Computed values

- Bi2Sc3SbO12 (space group P2/c), (11-3) surface: r2SCAN+rVV10 (remark: about 0.6 eV less on a face of like energy) CBM depth below vacuum (semi-local functional) 5.96 eV, ionization potential (semilocal DFT) 7.82 eV
- AgGa5Te8 (space group P-42m), (001) surface: r2SCAN+rVV10 CBM depth below vacuum (semi-local functional) 4.24 eV, ionization potential (semilocal DFT) 4.79 eV
- Ra2CdO3 (space group Pnma), (011) face: r2SCAN+rVV10 (remark: about 1.0 eV less on a face of like energy) CBM depth below vacuum (semi-local functional) 1.88 eV, ionization potential (semilocal DFT) 3.99 eV
- ordered Mg0.8Cd0.2Te (space group P3m1), (10-10) face: r2SCAN+rVV10 CBM depth below vacuum (semi-local functional) 3.71 eV, ionization potential (semilocal DFT) 5.84 eV
- PdGaF7 (space group C2/c), (010) face: r2SCAN+rVV10 CBM depth below vacuum (semi-local functional) 9.24 eV, ionization potential (semilocal DFT) 9.96 eV
- copper(I) tetracyanoborate (space group P-43m), (110) face: r2SCAN+rVV10 CBM depth below vacuum (semi-local functional) 3.86 eV, ionization potential (semilocal DFT) 7.32 eV
- Cd3(SH)S2Cl (space group Pmn21), (010) face: r2SCAN+rVV10 CBM depth below vacuum (semi-local functional) 4.27 eV, ionization potential (semilocal DFT) 6.47 eV
- Ba2SrTeO6 (space group R-3), (01-12) face: r2SCAN+rVV10 (remark: from the mean of two faces 0.7 eV apart; about 1.3 eV less on a face of like energy) CBM depth below vacuum (semi-local functional) 0.53 eV, ionization potential (semilocal DFT) 4.90 eV